At the DFT-LDA level, TeY₅ (P4/mmm, No. 123) (remark: doubtful: it includes the strain energy of another functional's geometry) shows a formation energy of -0.36 eV per atom.